Calculated properties

Task: estimate the DFT-r2SCAN result for an O atom (bonded to 3 Ga; to 3 Ga and 1 Zn without the defect; 3.71 Å from the defect) at an O vacancy holding two H (charge +2; as one H on metal and a hydroxyl; the missing O was bonded to 2 Ga and 1 Zn; nearest metals Ga at 1.8 Å, Zn at 1.9 Å, Ga at 2.4 Å, In at 2.8 Å and Zn at 3.6 Å) in amorphous InGaZnO4 cooled from the melt at 270 K/ps (remark: not checked against measurements; a learned potential made the glass; includes a lasting rearrangement of the glass; without the cell's charged background, about 0.2 eV higher per unit of positive charge; with the core hole its sign may differ).
Answer: initial-state O 1s binding-energy shift (relative to its element's mean in the defect-free film) 0.37 eV and initial-state O 1s binding-energy shift (relative to the same atom without the defect) 0.17 eV